Calculated properties

Fe-Mo compound FeMo2 (space group P-3m1), P-3m1 site ordering, fraction of unlike pairs = 67% by PET-OMat-S (machine-learned potential) → energy measured from that of the P-3m1 ordering with an unlike-pair fraction of 50% 3.546 meV/atom
PtSeTe (space group P-3m1), P-3m1 site ordering, fraction of unlike pairs = 25% by r2SCAN+rVV10 (remark: doubtful: it includes the strain energy of another functional's geometry) → energy measured from that of the P-3m1 ordering with an unlike-pair fraction of 50% 7.663 meV/atom